First-principles data

Formula & Functional & Remark & E$_m$(Ag_Cu–V_Cu) along [1-10] [eV] \\
\hline
diffusion of Ag along the Σ9 (221)[1-10] symmetric tilt grain boundary of fcc Cu & RPBE & the same calculation in r2SCAN missed its lab check; may depend on the cell's width & 0.62 \\